Computed values

crystal; symmetry; case; method; remark; result; observed
ordered Mg₀.₅Cd₀.₅B₂; Cm; -; PET-MAD-S 1.6 (machine-learned potential); -; energy of formation 0.13 eV per atom; -
Ag₂TcF₆; P3̄m1; -; DFT-r2SCAN; doubtful: the average over energy may be far from the value at the Fermi level itself, and can even change the other way; density of states within about 0.2 eV of the Fermi level 1.645 states/eV per atom; -
MoPt₄; R3̄m; -; DFT-r2SCAN; -; "density 19.04 g/cm³; mean distance to the nearest neighbour 2.745 Å; lattice constant a 2.773 Å; lattice constant c 34.42 Å; mean distance from the Pt site to its 12 nearest neighbours 2.795 Å"; -
Mn₂CrGa₃; P4/mmm; -; DFT-PBEsol; not the ground state; energy of formation -0.05 eV per atom; -
Rb₂MnFeC₆N₆; Fm3̄m; -; mBEEF; -; net moment 0.31 μB per atom; -
TaAu₂Pd; Pmmn; on the lattice of TaPt2Pd; DFT-r2SCAN; -; density of states within about 0.2 eV of the Fermi level 0.525 states/eV per atom; -
La₂Cd₂Ge; Cmcm; -1.5% uniaxial strain along [100]; DFT-PBEsol; -; "density of states within about 0.2 eV of the Fermi level 0.942 states/eV per atom; energy relative to the unstrained cell 1.368 meV/atom; uniaxial stress, positive in tension -0.903 GPa"; -
Ir₈Li₃MgGe₄; I4/mmm; -; DFT-PBEsol; -; energy of formation -0.24 eV per atom; -
Co₃PdTe₈; C2/m; +0.8% uniaxial strain along [010]; DFT-PBEsol; -; "density of states within about 0.4 eV of the Fermi level 0.534 states/eV per atom; energy relative to the unstrained cell 0.326 meV/atom; uniaxial stress, positive in tension 0.522 GPa"; -
B1 MgS; -; -; AFQMC; -; bulk modulus 83 GPa; bulk modulus 78.9 GPa
NbMo2Pt2Ga6; Cm; on the lattice of NbMo2Pt2Al6; DFT-HSE06; doubtful: this method may have relaxed the cell to another structure than the given one; density of states within about 0.4 eV of the Fermi level 0.423 states/eV per atom; -
TiRh4Zn2Ge; P4/mmm; +2% biaxial strain in the (001) plane; r2SCAN+SOC; -; density of states within about 0.2 eV of the Fermi level 0.320 states/eV per atom; -
MgCdSn₄O₆; Pm; -1% biaxial strain in the (001) plane; HSE06+D3(BJ); -; computed smallest direct gap 1.785 eV; -
LiGaSnSe4; I-4; -; DFT-r2SCAN; -; energy of formation -0.78 eV per atom; -
Y₂MoCo₂; Immm; -; PET-OMat-S (machine-learned potential); -; bulk modulus 103 GPa; -
Ga4Al3N2As5; R3m; -; DFT-r2SCAN; -; energy of formation -0.42 eV per atom; -
NiGe₂; Fm3̄m; -; DFT (LDA); -; lowest optical phonon at the zone centre (negative if imaginary) 177.6 cm⁻¹; -
MoAu₅; Cmmm; -; DFT (LDA); not the ground state; net moment 0.29 μB per atom; -
BaPdS₂; Cmcm; -3% biaxial strain in the (001) plane; DFT-HSE06; -; volume 24.8 Å³ per atom; -
Co₈PtIr; P3m1; -; DFT-r2SCAN; -; "density of states within about 0.2 eV of the Fermi level 0.739 states/eV per atom; spin polarisation near the Fermi level -50.20 %; largest spin moment on one atom 1.958 μB"; -
Mo₃NP; Cmcm; on the lattice of Cr3NP; PBEsol+DMFT; -; computed band gap 0.00 eV; -
RbNiO₆I; P312; at 3 GPa; DFT-r2SCAN; -; "onset of strong absorption (10 per μm) 2.005 eV; reflectance at 589 nm 28.75 %; refractive index at 589 nm 3.115; extinction coefficient at 589 nm 0.745; refractive index at 193 nm 1.289; extinction coefficient at 193 nm 0.641"; -
Ru₁₃Sn₃; Pm3̄m; -; DFT (LDA); -; net moment 0.30 μB per atom; -
Sc₃As₂Se; C2/m; Immm order; DFT-HSE06; -; density of states within about 0.4 eV of the Fermi level 0.261 states/eV per atom; -